tetragonal moly disilicide (space group I4/mmm), Sb impurity, rich limits set by the pure elements or spontaneous vacancies, ignoring other compounds
functional: r²SCAN
remark: this method missed its lab check; may not be converged with the cell's size; this route is in doubt
equilibrium activation energy for diffusion by the Si vacancy mechanism, relative to its most stable site (Mo-rich limit): 1.65 eV
equilibrium activation energy for diffusion by the Si vacancy mechanism, relative to its most stable site (Si-rich limit): 2.35 eV

isolated Zr adatom at the A-type step (square microfacet) of Hf(0001)
functional: transition-state theory on r2SCAN+rVV10 with PBEsol's prefactor
remark: this method missed its lab check on barriers; the slab's magnetism may be an artefact; the prefactor is assumed, and may be tenfold off
Γ_hop per path for step descent at 25 °C: 8.6e-16 s⁻¹
Γ_hop per path for step descent at 100 °C: 3e-10 s⁻¹
Γ_hop per path for step descent at 250 °C: 0.00062 s⁻¹
Γ_hop per path for step descent at 400 °C: 2.0 s⁻¹

transition state of the gas-phase reaction MoCp2 + SiF(OH)(OSiH3)2 → MoH(OSiF(OSiH3)2)Cp2, triplet path; second reactant: a molecular model of a silanol beside a fluoride; surface modeled: silica
functional: ωB97X-D3(BJ)
r(H–O) for the bond being broken: 1.62 Å
bond order (Mayer) of the H–O bond undergoing cleavage: 0.11
Mo-H distance (forming bond): 1.69 Å
Mo–H Mayer bond order (forming bond): 0.69
Mo-O distance (forming bond): 2.87 Å
Mo–O Mayer bond order (forming bond): 0.16

nonpolar orthorhombic Pbcn polymorph of HfO2 at cation fractions of 6.25% Ba and 6.25% Mo, stress-free, one quasi-random Hf28Ba2Mo2O64 cell
functional: r2SCAN+rVV10
cell volume per cation: 36.47 Å³

sapphire (aluminum(III) oxide), (C_O + Si_Al) complex, charge +2, spin 1/2, about C1 symmetry, nucleus: O with 1 Si at 1.78 Å and 3 Al at 1.86 to 2.13 Å, 2.63 Å from the atom with the most spin
functional: PBEsol on HSE06 geometries
remark: the sign means little, as η is near 1
¹⁷O nuclear quadrupole coupling e²Qq/h: 3.24 MHz

amorphous form of Ga2O3, O atom (bonded to 3 Ga; 3.15 Å from the defect) (the lower in coupling of 2 such) at an O vacancy holding two H (charge +2; as one H on metal and a hydroxyl; the missing O was bonded to 3 Ga; nearest metals Ga at 1.7 Å, Ga at 2.1 Å, Ga at 2.9 Å, Ga at 3.3 Å and Ga at 3.4 Å)
functional: HSE06 on r2SCAN geometries
remark: such values missed their lab check; a learned potential made the glass
¹⁷O quadrupole coupling constant (C_Q): 4.80 MHz

amorphous form of In2O3, O atom (bonded to 3 In; 2.77 Å from the defect) at interstitial H (charge -1; as H on metal; nearest metals In at 1.9 Å, In at 2.0 Å, In at 2.8 Å, In at 3.0 Å and In at 3.3 Å)
functional: r²SCAN
remark: such values missed their lab check; a learned potential made the glass; usually not the lowest form at this charge
¹⁷O quadrupole coupling constant (C_Q): 4.58 MHz
quadrupole asymmetry parameter η: 0.74

pristine AlN (10-10) facet, C atom (in C4H10Ga; bonded to 2 H, C and Ga; one of 2 alike) of reacted GaEt3 (split into C4H10Ga (on Al and N) and C2H5 (on Al)), coverage 1.08 per nm²
functional: HSE06 ΔSCF on r2SCAN+rVV10 geometries
remark: its lab check passed, but had no case like this; other products may be lower
C 1s core-level binding energy (CLBE, from the surface's pre-adsorption vacuum level, aligned to one measured peak): 289.34 eV

oxygen-modified β-Si3N4(10-10) (formerly bare, 2 N substituted by 3 O, 0.8 per nm²), recoil ejection of O from the surface, kick along the outward normal to the O atom, which has 2 O-Si bonds to the surface and is outermost, 1.32 nm² cell at 0 K
functional: r²SCAN
remark: not checked against measurements
unrelaxed removal energy of neutral O (all atoms fixed): 8.38 eV

*SiHF2 → *SiF2 + *H on Mo5Si3(110) (Si-terminated)
functional: rev-vdW-DF2
remark: this method missed its lab check
activation energy from the adsorbed reactant: 0.81 eV

Cu(dmap) adsorbed on Al-terminated θ-CuAl2(001) precovered with 10.9 O per nm², 1.83 nm² cell, dmap: 1-dimethylamino-2-propoxide
functional: r2SCAN+rVV10//rev-vdW-DF2
remark: the same calculation in rev-vdW-DF2 missed its lab check on clean surfaces; the surface itself rearranges; the layer rearranges into a lower form than its reference; the clean surface's cell may differ in width; it binds differently on the clean surface
ΔE_ads relative to the clean surface (positive = weaker adsorption): 0.14 eV

isolated In adatom on single-layer WSe2
functional: r2SCAN+rVV10
d(ad–Se), shortest, most stable site: 2.97 Å
Δz from the clean surface's topmost atom, at the most stable binding site: 2.44 Å
Bader charge at the most stable site: 0.44 e
magnitude of the adatom's Hirshfeld magnetic moment (spin only) at the lowest-energy site: 0.33 Bohr magnetons

H-passivated Si(111) with a single H on every outermost Si atom, reaction Si-H* + Zr(NMe2)4 → Si-Zr(NMe2)3* + HNMe2 (ligand exchange on a hydrogen-ended surface), 1.15 nm² cell
functional: HSE06-D3(BJ)//r2SCAN+rVV10
remark: not checked against measurements
adsorption energy E_ads of the reactant (negative = exothermic): -0.79 eV
E(separated products) − E(separated reactants): -0.52 eV
energy of the adsorbed products relative to the separated reactants, prior to desorption: -0.83 eV
energy required to desorb the gaseous product: 0.31 eV

α-quartz germanium(IV) oxide, (F_O + H_i) complex, charge +1, spin 1/2, about C1 symmetry, nucleus: F with 1 Ge at 1.72 Å, part of the defect, 3.08 Å from the atom with the most spin
functional: r2SCAN on HSE06 geometries
remark: this charge is never the stable one
N↑ − N↓ in the atom's Voronoi cell: 0.001 electrons

InAlP2 in the P-4m2 structure with 6.25% substitution of Al by Cd (6.8×10²⁰ cm⁻³), ordered alloy, periodic array of neutral dopants, at the undoped r2SCAN lattice, no spin-orbit coupling
functional: HSE06 on r2SCAN geometries
remark: this method missed its lab check
calculated bandgap shift upon doping, measured between the host-like band edges: -0.042 eV

gallium monophosphide, Os_Ga center, net spin 1 μB at charge 0 and 2 μB at charge -1
functional: DD-r2SCAN
remark: the spin is unsure
mass-weighted lattice relaxation ΔQ between the 0 and -1 charge states: 2.05 amu^½ Å
ΔR_max between charge states 0 and -1: 0.09 Å

ordered Hf0.5Zr0.5O2 (space group Pc), Sr_Hf center, polar orthorhombic phase, Hf and Zr in alternate (001) planes, charge -1, spin 1/2, about C1 symmetry, nucleus: Zr with 7 O at 2.01 to 2.35 Å, 2.1 Å from the atom with the most spin
functional: DD-PBE0 on HSE06 geometries
remark: this charge is never the stable one
⁹¹Zr quadrupole coupling constant C_Q: -13.6 MHz
N↑ − N↓ in the atom's Voronoi cell: -0.012 electrons

reaction Al(iPr-amd)(CH3)* → Al(CH3)* + iPr-amd* on Al/Cu-terminated η2-CuAl(001) (axes b < c < a), iPr-amd: N,N'-diisopropylacetamidinate
functional: harmonic transition-state theory on rev-vdW-DF2
remark: this method missed its lab check on barriers; the barrier may be far too high, as the path may not begin at the reactant's lowest pose
200 °C forward rate constant, log10(k/s⁻¹): -0.4
300 °C forward rate constant, log10(k/s⁻¹): 2.2
400 °C forward rate constant, log10(k/s⁻¹): 4.1
log10 of the reverse rate constant in s⁻¹ at 300 °C, per site at unit coverages: 2.7

Ga-substituted SrZrO3 perovskite (2 Ga replacing Zr, 1 O vacancy, 8-f.u. cell), lowest arrangement found, stress-free, space group Amm2, pseudocubic axes a ≤ b ≤ c
functional: GGA-PBEsol
remark: not checked against measurements; its symmetry isn't settled
lattice parameter a: 4.036 Å
b lattice parameter: 4.036 Å
unit cell parameter c: 4.051 Å
volume per formula unit: 65.99 Å³
mean metal–anion–metal bridging angle between octahedra: 158.9 °
maximum deviation from 90° of the angles between lattice vectors: 0.1 °

gallium monoarsenide, (Mg_Ga + H_i) complex, charge 0, Cs symmetry, atom: the defect's H, with 1 As and 1 Mg as neighbours
functional: r²SCAN
remark: the cell may be too small
ω_E (stiffest axis, all other atoms clamped): 2248 cm-1
middle principal Einstein frequency of the atom with the rest of the lattice held fixed: 593 cm-1
Einstein-oscillator wavenumber ν̃_E for one atom vibrating along its axis of smallest force constant in an otherwise rigid lattice: 350 cm-1

HBr adsorbed on amorphous Ta2O5 with 4.7 OH per nm², coverage 0.79 per nm², intact
functional: r2SCAN+rVV10
remark: one small patch, and a learned potential made the glass; the surface is metastable, as it has a lower form; at best metastable, as a reacted form is lower in r2SCAN+rVV10
shortest donor-H-to-acceptor distance in Br-H···O hydrogen bonds from the adsorbate: 1.73 Å
largest change in Br-H bond length on adsorption: 0.057 Å

amorphous phase of In-Ga-Zn-O with 3:1:1 cation stoichiometry, 11 O atoms (those within 4 Å of the defect) at an O vacancy (charge 0; the missing O was bonded to 3 In; nearest metals In at 1.7 Å, In at 1.9 Å, In at 2.0 Å, In at 3.6 Å and Zn at 3.7 Å)
functional: r²SCAN
remark: not checked against measurements; a learned potential made the glass
initial-state ⟨E_B(defect) − E_B(no defect)⟩ for the O 1s level of the same atoms: 0.07 eV

c-boron nitride, Sr_B center
functional: r2SCAN with HSE06 band edges + a polaron self-interaction correction
remark: not converged with the cell's size; such peaks were too low in GaN; this method missed its lab check on levels
luminescence band maximum for radiative capture of an electron by the defect with charge 0: 2.82 eV

gaseous RuO2F2, name: difluorodioxoruthenium
functional: G0W0@ωB97X-D3(BJ)//ωB97X-D3(BJ)
remark: not checked against measurements
BE of occupied level 13 (levels counted from the highest, degeneracies grouped): 31.2 eV
BE of occupied level 14 (levels counted from the highest, degeneracies grouped): 36.1 eV